Calculated properties

DFT (r2SCAN) predicts that Cu10Sn5Te13I2 (space group Cm) (middle pair) has a pair association energy (negative favors association) of -0.644 eV.
SOGGA gives Cd9Al2Zn13O24 (space group P3) (far pair) (remark: doubtful: it includes the strain energy of another functional's geometry) a pair association energy (negative favors association) of 1.070 eV.
DFT (r2SCAN) predicts that MgCd7Se4Te4 (space group Cm, #8) (close pair) (remark: doubtful: the cells may differ in a second way, such as a distortion that only some of them made, so their differences needn't come from the stated change) has a pair association energy (negative favors association) of -0.223 eV.
vdW-DF2 predicts that Ti6Zn5CoN2 (space group Cm) (close pair) (remark: doubtful: it includes the strain energy of another functional's geometry) has a pair association energy (negative favors association) of -0.272 eV.
PET-OMat-S (machine-learned potential) gives Ti11PbAl4O2 (space group Pm, #6) (far pair) a pair association energy (negative favors association) of -0.127 eV.
r2SCAN+rVV10 predicts that ScIn5CN5 (space group P1) (close pair) (remark: doubtful: it includes the strain energy of another functional's geometry) has a pair association energy (negative favors association) of -0.329 eV.
DFT (PBEsol) predicts that La3Ni3Au3Sn5Sb (space group P2, #3) (far pair) (remark: doubtful: the reference from which the result counts may be unsound) has a pair association energy (negative favors association) of -0.001 eV.
hybrid DFT (HSE06) gives Sc8S4AsSe7 (space group C2, #5) (far pair) (remark: doubtful: it includes the strain energy of another functional's geometry) a pair association energy (negative favors association) of -0.239 eV.
PET-OMAD-S (machine-learned potential) gives Ag4Cu2Al7In (space group Pm, #6) (close pair) a pair association energy (negative favors association) of -0.028 eV.
TM predicts that Zr2Rh25 (space group Immm, #71) (close pair) (remark: doubtful: it includes the strain energy of another functional's geometry) has a pair association energy (negative favors association) of 0.395 eV.
hybrid DFT (HSE06) predicts that Nb5CuO6 (space group Cm, #8) (close pair) (remark: doubtful: it includes the strain energy of another functional's geometry) has a pair association energy (negative favors association) of -0.258 eV.
SevenNet-0+D3(BJ) (machine-learned potential) gives In8BiAs9 (space group R3m, #160) (far pair) a pair association energy (negative favors association) of -0.048 eV.
DFT (r2SCAN) predicts that Mg10NiRh7Bi2 (space group I4/mmm, #139) (far pair) (remark: doubtful) has a pair association energy (negative favors association) of 0.000 eV.
DFT (r2SCAN) predicts that Zr2Co12GaSi6 (space group Pm, #6) (close pair) has a pair association energy (negative favors association) of 0.521 eV.
DFT-LDA predicts that Pb4O7Br (space group P1, #1) (middle pair) (remark: doubtful: it includes the strain energy of another functional's geometry) has a pair association energy (negative favors association) of -0.279 eV.
DFT (r2SCAN) gives CsK11Ga12H12 (space group C2/m, #12) (close pair) a pair association energy (negative favors association) of -0.011 eV.
r2SCAN+SOC predicts that Ge7SbSi16 (space group Pm, #6) (middle pair) (remark: doubtful: it includes the strain energy of another functional's geometry) has a pair association energy (negative favors association) of 0.150 eV.
N12 gives ZnW8N9 (space group R3m, #160) (close pair) (remark: doubtful: it includes the strain energy of another functional's geometry) a pair association energy (negative favors association) of 0.354 eV.
r2SCAN+D3(BJ) predicts that In7GaGeP7 (space group P1, #1) (middle pair) has a pair association energy (negative favors association) of -0.001 eV.
MS-B86bl gives Nb2Si25C27 (space group Imm2, #44) (close pair) (remark: doubtful: it includes the strain energy of another functional's geometry) a pair association energy (negative favors association) of -0.591 eV.
DFT (r2SCAN) predicts that Cd4AlZn7S12 (space group P3m1, #156) (middle pair) (remark: doubtful: the reference from which the result counts may be unsound) has a pair association energy (negative favors association) of 0.118 eV.
DFT (PBEsol) gives Nb8FeCo7Si8 (space group Fmm2, #42) (close pair) a pair association energy (negative favors association) of 0.033 eV.
DFT (r2SCAN) predicts that Al5B20C2N23 (space group P1) (far pair) (remark: doubtful: the reference from which the result counts may be unsound) has a pair association energy (negative favors association) of -0.173 eV.
DFT-LDA predicts that In4Al4S7I (space group P1, #1) (middle pair) (remark: doubtful: it includes the strain energy of another functional's geometry) has a pair association energy (negative favors association) of 1.009 eV.